First-principles data

Crystal & Symmetry & Case & Theory & Remark & Result \\
\hline
monoclinic HfO2 & P21/c & N on O's site next to Si on Hf's site, charge 0, spin 1/2, on the O site with 4 Hf at a mean 2.20 Å, about C1 symmetry, nucleus: O with 1 Si at 1.65 Å and 2 Hf at 2.07 to 2.16 Å, 2.65 Å from the atom with the most spin & r2SCAN on HSE06 geometries & this charge is never the stable one; in a test radical the isotropic part was over 25% off the all-electron value & isotropic ¹⁷O hyperfine constant A_iso -6.37 MHz; ¹⁷O anisotropic hfi parameter (A∥ − a)/2 -3.67 MHz \\
alpha-quartz SiO2 & P3221 & Fe on Si's site, charge 0, spin 2, about C2 symmetry, nucleus: O with 2 Si at 1.61 to 1.62 Å, 3.51 Å from the atom with the most spin, mean of 2 alike & HSE & - & isotropic ¹⁷O hyperfine constant A_iso -0.44 MHz; ¹⁷O anisotropic hfi parameter (A∥ − a)/2 -0.28 MHz; ¹⁷O nuclear quadrupole coupling e²Qq/h -5.50 MHz; EFG asymmetry (Vxx − Vyy)/Vzz 0.18; Voronoi spin population of the atom 0.001 electrons; site-projected net spin of p character (PAW sphere) 0.001 electrons \\